Calculated properties

With HSE06@PBE, we obtain for Na₂GeO₂ (space group P2₁2₁2₁) a calculated minimum vertical band gap of 3.679 eV.

With PET-OMat-S (machine-learned potential), we obtain for Mn₂PCl (space group P3m1) (remark: not the ground state) a bulk modulus K of 60 GPa.

With DFT (r2SCAN), we obtain for SnHfO2S (space group P4/mmm) (at 4 GPa) an effective mass of electrons of 0.13 m0.

Calculations on SnSi₂Ge₃ (space group Imm2) (-1.2% (001) biaxial strain) with DFT (PBE) yield a minimum optical phonon frequency ω_min at the Γ point (imaginary modes negative) of 62.44 1/cm.

Calculations on VWHf₂O₈ (space group Cmmm) (+1% (100) biaxial strain) with DFT (r2SCAN) yield a lattice constant a of 6.685 Å, a lattice parameter b of 6.831 Å, a c of 6.343 Å, a ρ of 8.252 g/cm³, an average nearest-neighbor distance ⟨dNN⟩ of 1.979 Å and a minimum distance from Hf to its nearest neighbors of 2.028 Å.

With HSE06@PBE, we obtain for HfZnO₃ (space group R3c) a calculated minimum vertical band gap of 5.418 eV.

Calculations on wurtzite aluminum arsenide (space group P6₃mc) with DFT (r2SCAN) yield a vt (polycrystal) of 3.450 km s⁻¹ and a Debye temperature ΘD from the average sound velocity of 402.1 K. As measured, AlAs (sphalerite, F-43m) has a Debye temperature of 417 K.

Calculations on Ga₂InSb₃ (space group Imm2) (pressurized to 1 GPa) with PET-MAD-S 1.6 (machine-learned potential) yield a Voigt–Reuss–Hill shear modulus of 25.87 GPa, an E_Hill of 66.20 GPa, a Voigt-Reuss-Hill Poisson ratio ν_VRH of 0.279, a longitudinal sound velocity vl (polycrystalline) of 3.858 km s⁻¹, a vt (polycrystal) of 2.135 km s⁻¹ and a Debye temperature ΘD from the average sound velocity of 227.4 K.

With DFT (r2SCAN), we obtain for inverse perovskite PbBa₃O (remark: doubtful: two programs disagree under PBEsol) a ρ of 6.388 g/cm³.

With PBEsol+D3(BJ), we obtain for a 2D form of ordered Cd₀.₅Zn₀.₅Cl₂ an electron affinity of 3.26 eV.

Calculations on aluminum thiophosphate (AlPS₄) (space group P-42c) with rev-vdW-DF2 yield a minimum optical phonon frequency ω_min at the Γ point (imaginary modes negative) of 67.92 1/cm.

Calculations on FeRuBi₂O₆ (space group R3) with DFT-LDA yield an electronic density of states near the Fermi level (within about 0.2 eV) of 0.751 states/eV per atom, a spin polarization near the Fermi level of 8.31 % and a largest local spin magnetic moment μ_spin of 3.427 μ_B.